## InGaN2 (space group Cc), V_N⁰ (site 2 of 4), pure-element reservoirs, 32-atom supercell
MACE-MPA-0 (machine-learned potential) results
E_f: 2.52 eV

## Ba5InAl5 (space group P-6m2), H_i⁰, pure-element reservoirs, 33-atom supercell
r2SCAN+SOC results
remark: doubtful: it includes the strain energy of another functional's geometry
E_f: -0.54 eV

## In4Ga2AlP7 (space group R3m), neutral In vacancy (site 4 of 4), 42-atom cell, from the pure elements
MACE-MPA-0 (machine-learned potential) results
E_f: 3.01 eV

## Sc3NbPd12 (space group P4/mmm), V_Sc⁰ (site 1 of 2), pure-element reservoirs, 32-atom supercell
PET-OMat-S (machine-learned potential) results
E_f: 4.73 eV

## KH3Cu2P2O8F2 (space group C2/m), V_O⁰ (site 3 of 3), pure-element reservoirs, 36-atom supercell
DFT-HSE06 results
remark: doubtful: it includes the strain energy of another functional's geometry
E_f: 4.04 eV

## TiIrSi (space group P31m), neutral Si vacancy (next to 6 Ir and 3 Ti), 27-atom cell, from the pure elements
r2SCAN+SOC results
remark: doubtful: it includes the strain energy of another functional's geometry
E_f: 2.39 eV

## Ga8TeSe5S2 (space group P3m1), S_Ga⁰ (site 7 of 8), pure-element reservoirs, 48-atom supercell
BEEF-vdW results
remark: doubtful: it includes the strain energy of another functional's geometry
E_f: 2.48 eV

## Y2Sc4AlN7 (space group R-3m), Y_Sc⁰ (site 1 of 2), pure-element reservoirs, 42-atom supercell
r2SCAN+SOC results
E_f: 0.88 eV

## HgZn3Te4 (space group Pm), neutral Te vacancy (site 4 of 4), 32-atom cell, from the pure elements
DFT (LDA) results
remark: doubtful: it includes the strain energy of another functional's geometry
E_f: 2.04 eV

## Ca2Ag3AlSn4 (space group P-4m2), neutral Ag vacancy (5-fold site), 30-atom cell, from the pure elements
DFT-HSE06 results
remark: doubtful: it includes the strain energy of another functional's geometry
E_f: 0.42 eV

## CsLiCdO2 (space group C2/m), V_Cd⁰, pure-element reservoirs, 30-atom supercell
vdW-DF-cx results
remark: doubtful: it includes the strain energy of another functional's geometry
E_f: 4.04 eV

## TaW2Mo (space group F-43m), neutral Mo-on-W antisite (next to 4 Mo and 4 W), 32-atom cell, from the pure elements
DFT-PBEsol results
E_f: 0.09 eV